Calculated properties

Task: estimate the r2SCAN result for orthorhombic Ca3GaGe3 (Imm2, #44).
Answer: permittivity at 633 nm (ε1) 8.1 and permittivity at 633 nm (ε2) 7.9

Task: estimate the r2SCAN result for Ti6Ni5Pd (C2/m).
Answer: energy of formation -0.38 eV/atom

Task: estimate the r²SCAN shifted to the HSE06 gap result for La2GeRuO8 (C2).
Answer: calculated onset above band gap 0.08 eV, onset of direct absorption at 10 per μm 2.28 eV, direct absorption at 589 nm 1.1 per μm and efficiency of an ideal solar cell 0.5 μm thick by direct absorption 17.8 %

Task: estimate the r²SCAN+U result for rhombohedral GaAlV2O6 (R3, #146).
Answer: energy above hull 48 meV/atom and density 5.06 g/cm³

Task: estimate the r²SCAN+rVV10 result for triclinic C24H12I4N2 (P-1, #2).
Answer: mean Bader basin volume (C) 11.4 Å³, mean Bader basin volume (H) 6.7 Å³, mean Bader basin volume (N) 15.5 Å³ and mean Bader basin volume (I) 41.8 Å³

Task: estimate the r2SCAN result for Mg3Ru5P4 (Pm).
Answer: electrons per atom (filled shells, Ru 4d) 7.5, band centre from the Fermi level (filled shells, Ru 4d) -2.80 eV, electrons per atom (filled shells, P 3p) 3.7 and band centre from the Fermi level (filled shells, P 3p) -5.22 eV

Task: estimate the r2SCAN result for tetragonal Hf3Ir5B2 (P4/mbm, #127) (remark: metallic, and in good metals electrons carry most of the heat).
Answer: bulk over shear modulus 1.95, longitudinal sound speed 5.11 km/s, transverse sound speed 2.82 km/s, mean sound speed 3.15 km/s, Debye temperature 385 K and minimum lattice thermal conductivity 1.0 W/(m K)

Task: estimate the r2SCAN result for tetragonal LaAgInGa2 (I-4m2, #119).
Answer: interband ε2 (3 eV) 15 and interband ε2 (5 eV) 7.3